With DFT-r2SCAN, we obtain for a thin film exposing the (11-20) face of Ti2InN (about 9 Å thick (on the ordered crystal's own axes), with Ga for the outermost In) a work function of 3.46 eV.
With DFT-PBEsol, we obtain for Au substituting for Pt (next to 5 Ag and 3 Pt) in Sr2Pt5Ag5 (space group Pmmm) (1 in 10) a substitution energy of -0.04 eV.
With DFT-PBEsol, we obtain for Re substituting for Mo in V2MoAl (space group P42/mmc) (1 in 8) a density of states within about 0.4 eV of the Fermi level of 1.129 states/eV per atom.
With SevenNet-l3i5 (machine-learned potential), we obtain for the (010) surface of WCrO4 (space group Cmmm) (13.4 Å film) (remark: not the ground state) a surface energy of 0.69 J/m².
Calculations on a (11-20)-oriented Sr2IrZn surface (space group R3m) (6.5 Å film) with DFT-HSE06 yield a calculated band gap of 0.00 eV.
Measurements on bulk NbSi2 (P6222) find a band gap of 0 eV (a metal, no gap). Calculations on a (11-20)-oriented C40 NbSi2 surface (space group P6_422) (6.4 Å film) with DFT (LDA) yield a calculated band gap of 0.00 eV.
Calculations on Fe4RuSi7 (space group I4/mmm) (close pair) with SCAN (remark: doubtful: it includes the strain energy of another functional's geometry) yield an interaction energy of the pair (negative for attraction) of 0.104 eV.
Calculations on the (110) surface of Ir4CoAl5 (space group P4/mmm) (4.2 Å film) with PBEsol+SOC yield a surface energy of 2.41 J/m².